At the optB86b-vdW level, PbSnHgSe3 in P21/m (remark: doubtful: it includes the strain energy of another functional's geometry) shows a ΔE_f of -0.30 eV/atom.

At the PBEsol level, Mg2La2Sb2N in #139 shows a ΔE_f of -1.04 eV/atom.

According to r2SCAN+SOC, Nb4Ta3Mo2 in #164 has a ΔE_f of -0.05 eV/atom.

At the PBEsol level, MgVBr6 in #148 shows a ΔE_f of -1.12 eV/atom.

According to SOGGA, ZrNiSi in #62 has a ΔE_f of -1.03 eV/atom.

According to RPA@r2SCAN, TlGaO2 in #46 has a ΔE_f of -1.61 eV/atom.

At the AM05 level, Cd4ZnS5 in #119 (remark: doubtful: it includes the strain energy of another functional's geometry) shows a ΔE_f of -0.60 eV/atom.

At the r2SCAN+rVV10 level, PtMoSe4 in C2/m shows a ΔE_f of -0.33 eV/atom.

At the r2SCAN level, CaMgO4 in #148 (ordering with P-1 symmetry, 50% of pairs unlike) shows a ΔE_f of -1.98 eV/atom.

According to PET-OMat-S+D3(BJ) (machine-learned potential), Al2SeS in #8 has a ΔE_f of -0.73 eV/atom.

According to r2SCAN+rVV10, WCu4 in #87 has a ΔE_f of 0.40 eV/atom.

At the PBEsol level, Ag2HgSiSeTe3 in #8 shows a ΔE_f of -0.10 eV/atom.